Calculated properties

r²SCAN predicts that tetragonal ordered LiMg0.5Hg0.5Bi (P-4m2, No. 115) has an average volume per atom of 26.6 Å3/atom.
r2SCAN+SOC predicts that monoclinic LuScIn4S8 (C2/m, No. 12) (-3% biaxial strain in the (010) plane) has an average volume per atom of 23.4 Å3/atom.